Computed values

According to r2SCAN, As1 Na1 Sn1 [P63mc] has a density of 4.33 g/cm³ and a cohesive energy of 2.80 eV/atom.
According to r2SCAN+U, Ba2 Ni1 O6 Te1 [P-3m1] has a density of 6.14 g/cm³ and an energy above competing phases of 73 meV/atom.
At the r2SCAN level, F4 O1 Rb1 Ru1 [P4/mmm] shows a density of 3.78 g/cm³, an energy above competing phases of -23 meV/atom and a cohesive energy of 4.13 eV/atom.
According to r2SCAN+U, Fe1 Li2 O6 Sb1 [R3] has a density of 4.62 g/cm³ and an energy above competing phases of 106 meV/atom.